Computed values

LaCuMgSe3 in P21/m, holes by r2SCAN + spin-orbit coupling (remark: The undoped crystal's own electrons and holes change the coefficient by 10 μV/K or more up to 10¹⁸ per cm³ at 900 K, and the second set's often at heavier doping and lower temperature too. Those values hang on the gap, and on giving electrons and holes the same relaxation time. r2SCAN usually makes a gap too narrow. HSE06 gives these bands a gap of 1.49 eV) → Seebeck coefficient (1e+18 cm⁻³ doping, 300 K) 588 uV/K, Seebeck coefficient (1e+19 cm⁻³ doping, 300 K) 390 uV/K, Seebeck coefficient (1e+20 cm⁻³ doping, 300 K) 198 uV/K, Seebeck coefficient (1e+21 cm⁻³ doping, 300 K) 30 uV/K
SrHfV2O8 in C2/m, electrons by r2SCAN + spin-orbit coupling → Seebeck coefficient (1e+18 cm⁻³ doping, 300 K) -548 uV/K, Seebeck coefficient (1e+19 cm⁻³ doping, 300 K) -351 uV/K, Seebeck coefficient (1e+20 cm⁻³ doping, 300 K) -169 uV/K, Seebeck coefficient (1e+21 cm⁻³ doping, 300 K) -39 uV/K
La$_{3}$YO$_{6}$ in R$\bar{3}$, electrons in the conduction band by r2SCAN + spin-orbit coupling → Seebeck coefficient (1e+18 cm⁻³ doping, 300 K) -429 uV/K, Seebeck coefficient (1e+19 cm⁻³ doping, 300 K) -236 uV/K, Seebeck coefficient (1e+20 cm⁻³ doping, 300 K) -83 uV/K, Seebeck coefficient (1e+21 cm⁻³ doping, 300 K) -15 uV/K
HgAsP in P3m1, holes in the valence band by r2SCAN + spin-orbit coupling (remark: The undoped crystal's own electrons and holes change the coefficient by 10 μV/K or more up to 10¹⁹ per cm³ at 600 K and up to 10¹⁹ at 900 K, and the second set's often at heavier doping and lower temperature too. Those values, of which some even have their sign reversed, hang on the gap, and on giving electrons and holes the same relaxation time. r2SCAN usually makes a gap too narrow. HSE06 gives these bands a gap of 0.61 eV) → Seebeck coefficient (1e+18 cm⁻³ doping, 300 K) 545 uV/K, Seebeck coefficient (1e+19 cm⁻³ doping, 300 K) 347 uV/K, Seebeck coefficient (1e+20 cm⁻³ doping, 300 K) 153 uV/K, Seebeck coefficient (1e+21 cm⁻³ doping, 300 K) 35 uV/K
Ni3Ti-type HfPt$_{3}$, holes in the valence band by r2SCAN + spin-orbit coupling (remark: The undoped crystal's own electrons and holes change the coefficient by 10 μV/K or more up to 10²⁰ per cm³ at 300 K, up to 10²¹ at 600 K and up to 10²¹ at 900 K, and the second set's often at heavier doping and lower temperature too. Those values, of which some even have their sign reversed, hang on the overlap, and on giving electrons and holes the same relaxation time. HSE06 gives these bands no gap) → Seebeck coefficient (1e+18 cm⁻³ doping, 300 K) -7 uV/K, Seebeck coefficient (1e+19 cm⁻³ doping, 300 K) -7 uV/K, Seebeck coefficient (1e+20 cm⁻³ doping, 300 K) -7 uV/K, Seebeck coefficient (1e+21 cm⁻³ doping, 300 K) 18 uV/K
WMoO$_{6}$ in Amm2, electrons in the conduction band by r2SCAN + spin-orbit coupling → Seebeck coefficient (1e+18 cm⁻³ doping, 300 K) -508 uV/K, Seebeck coefficient (1e+19 cm⁻³ doping, 300 K) -322 uV/K, Seebeck coefficient (1e+20 cm⁻³ doping, 300 K) -184 uV/K, Seebeck coefficient (1e+21 cm⁻³ doping, 300 K) -50 uV/K
BiZnO$_{2}$F in P4mm, holes in the valence band by HSE06 + spin-orbit coupling → Seebeck coefficient (1e+18 cm⁻³ doping, 300 K) 606 uV/K, Seebeck coefficient (1e+19 cm⁻³ doping, 300 K) 408 uV/K, Seebeck coefficient (1e+20 cm⁻³ doping, 300 K) 210 uV/K, Seebeck coefficient (1e+21 cm⁻³ doping, 300 K) 45 uV/K
perovskite calcium hafnate, electrons in the conduction band by r2SCAN + spin-orbit coupling → Seebeck coefficient (1e+18 cm⁻³ doping, 300 K) -496 uV/K, Seebeck coefficient (1e+19 cm⁻³ doping, 300 K) -303 uV/K, Seebeck coefficient (1e+20 cm⁻³ doping, 300 K) -146 uV/K, Seebeck coefficient (1e+21 cm⁻³ doping, 300 K) -61 uV/K
B-niobium pentoxide in C2/c, electrons in the conduction band by r2SCAN + spin-orbit coupling → Seebeck coefficient (1e+18 cm⁻³ doping, 300 K) -630 uV/K, Seebeck coefficient (1e+19 cm⁻³ doping, 300 K) -432 uV/K, Seebeck coefficient (1e+20 cm⁻³ doping, 300 K) -240 uV/K, Seebeck coefficient (1e+21 cm⁻³ doping, 300 K) -93 uV/K
Al$_{2}$SeO$_{6}$ in Pnnm, holes in the valence band by HSE06 + spin-orbit coupling → Seebeck coefficient (1e+18 cm⁻³ doping, 300 K) 579 uV/K, Seebeck coefficient (1e+19 cm⁻³ doping, 300 K) 382 uV/K, Seebeck coefficient (1e+20 cm⁻³ doping, 300 K) 193 uV/K, Seebeck coefficient (1e+21 cm⁻³ doping, 300 K) 58 uV/K
magnesium telluride in F$\bar{4}$3m, electrons in the conduction band by r2SCAN + spin-orbit coupling → Seebeck coefficient (1e+18 cm⁻³ doping, 300 K) -422 uV/K, Seebeck coefficient (1e+19 cm⁻³ doping, 300 K) -248 uV/K, Seebeck coefficient (1e+20 cm⁻³ doping, 300 K) -107 uV/K, Seebeck coefficient (1e+21 cm⁻³ doping, 300 K) -30 uV/K
HgLiPO4 in P-421m, tetragonal, electrons by HSE06 + spin-orbit coupling → Seebeck coefficient (1e+18 cm⁻³ doping, 300 K) -390 uV/K, Seebeck coefficient (1e+19 cm⁻³ doping, 300 K) -200 uV/K, Seebeck coefficient (1e+20 cm⁻³ doping, 300 K) -63 uV/K